{"formula": "acetic acid adsorbed on amorphous InGaZnO4 with 6.9 OH per nm²", "case": "coverage 0.86 per nm², intact", "xc": "r2SCAN+rVV10", "remark": "one small patch, and a learned potential made the glass; the surface is metastable, as it has a lower form", "net Bader charge on the adsorbate [e]": -0.05, "vacuum level shift on adsorption [eV]": -0.42}
{"formula": "dried amorphous SiO2, with strained, exposed Si and 1.4 free OH per nm²", "case": "butanethiol adsorbed, 1.45 nm² cell, gas at 10 Pa", "xc": "transition-state theory on r2SCAN+rVV10", "remark": "not checked against measurements; one patch of a glass that a learned potential made; the slab has a lower form", "log10 of the equilibrium fractional coverage by the intact molecule, ignoring reactions (250 °C)": -3.4}